{"formula": "α-quartz SiO2", "case": "C-As pair (C_O–As_Si), most favourable atomic arrangement for each defect charge", "xc": "DFT-r2SCAN", "remark": "the supercell may bias an open shell's anisotropy; not checked against measurements", "slope of the formation energy with tensile biaxial strain in the (001) plane (charge 0) [meV/%]": -172, "slope of the formation energy with tensile strain under uniaxial stress along [100] (charge 0, minimum over orientations) [meV/%]": -111, "slope of the formation energy with tensile strain under uniaxial stress along [100] (charge 0, maximum over orientations) [meV/%]": -10}
{"formula": "α-Al2O3", "sg": "R-3c, no. 167", "case": "Hf-F pair (Hf_Al–F_O), most favourable atomic arrangement for each defect charge", "xc": "DFT-r2SCAN", "remark": "the supercell may bias an open shell's anisotropy; not checked against measurements", "slope of the formation energy with tensile biaxial strain in the (001) plane (charge -1, Fermi level at the valence band top) [meV/%]": -514, "slope of the formation energy with tensile strain under uniaxial stress along [100] (charge -1, Fermi level at the valence band top, minimum over orientations) [meV/%]": -215, "slope of the formation energy with tensile strain under uniaxial stress along [100] (charge -1, Fermi level at the valence band top, maximum over orientations) [meV/%]": -120}
{"formula": "hexagonal La2O3", "sg": "P-3m1", "case": "F on O's site next to a vacancy of O, in its lowest form at each charge", "xc": "DD-r2SCAN", "remark": "the supercell may bias an open shell's anisotropy; not checked against measurements", "slope of the formation energy with tensile biaxial strain in the (001) plane (charge -1, Fermi level at the valence band top) [meV/%]": -118, "slope of the formation energy with tensile strain under uniaxial stress along [100] (charge -1, Fermi level at the valence band top, minimum over orientations) [meV/%]": -32, "slope of the formation energy with tensile strain under uniaxial stress along [100] (charge -1, Fermi level at the valence band top, maximum over orientations) [meV/%]": -4}
{"formula": "rock-salt MgO", "case": "Re at the Mg position, most favourable atomic arrangement for each defect charge", "xc": "DFT-HSE06", "remark": "the supercell may bias an open shell's anisotropy; not checked against measurements", "slope of the formation energy with tensile biaxial strain in the (001) plane (charge +1, Fermi level at the valence band top, minimum over orientations) [meV/%]": -68, "slope of the formation energy with tensile biaxial strain in the (001) plane (charge +1, Fermi level at the valence band top, maximum over orientations) [meV/%]": -40, "slope of the formation energy with tensile strain under uniaxial stress along [110] (charge +1, Fermi level at the valence band top, minimum over orientations) [meV/%]": -33, "slope of the formation energy with tensile strain under uniaxial stress along [110] (charge +1, Fermi level at the valence band top, maximum over orientations) [meV/%]": -19}
{"formula": "HfZrO4", "sg": "Pc", "case": "F on O's site next to La on Hf's site, an ordered alloy, in its lowest form at each charge", "xc": "DFT-r2SCAN", "remark": "the supercell may bias an open shell's anisotropy; not checked against measurements", "slope of the formation energy with tensile biaxial strain in the (001) plane (charge -1, Fermi level at the valence band top) [meV/%]": -266, "slope of the formation energy with tensile strain under uniaxial stress along [100] (charge -1, Fermi level at the valence band top) [meV/%]": -43}
{"formula": "monoclinic HfO2", "sg": "P21/c", "case": "Nb on Hf's site, in its lowest form at each charge", "xc": "DFT-HSE06", "remark": "the supercell may bias an open shell's anisotropy; not checked against measurements", "slope of the formation energy with tensile biaxial strain in the (001) plane (charge -1, Fermi level at the valence band top) [meV/%]": -60, "slope of the formation energy with tensile strain under uniaxial stress along [100] (charge -1, Fermi level at the valence band top) [meV/%]": -55}
{"formula": "monoclinic ZrO2", "sg": "P21/c", "case": "Al on Zr's site next to N on O's site, in its lowest form at each charge", "xc": "DD-r2SCAN", "remark": "the supercell may bias an open shell's anisotropy; not checked against measurements", "slope of the formation energy with tensile biaxial strain in the (001) plane (charge +3, Fermi level at the valence band top) [meV/%]": -38, "slope of the formation energy with tensile strain under uniaxial stress along [100] (charge +3, Fermi level at the valence band top) [meV/%]": 38}
{"formula": "rutile GeO2", "case": "Os at the Ge position, most favourable atomic arrangement for each defect charge", "xc": "DD-r2SCAN", "remark": "the spin is unsure; the supercell may bias an open shell's anisotropy; not checked against measurements", "slope of the formation energy with tensile biaxial strain in the (001) plane (charge +1, Fermi level at the valence band top) [meV/%]": -82, "slope of the formation energy with tensile strain under uniaxial stress along [100] (charge +1, Fermi level at the valence band top) [meV/%]": -22}